Simulation summary

When a gallium-on-zinc substitution in CaAu2AgZn2 [P-3m1, No. 164] (substituted fraction x = 1/12) is calculated with HSE, the D(E) averaged from about 0.4 eV below to about 0.4 eV above E_F is 0.317 states/eV per atom. When a nickel-on-copper substitution (next to 6 Al and 6 Cu) in Ag2Cu2Al3 [R3m, No. 160] (substituted fraction x = 1/8) is calculated with r2SCAN+rVV10, the D(E) averaged from about 0.4 eV below to about 0.4 eV above E_F is 0.280 states/eV per atom.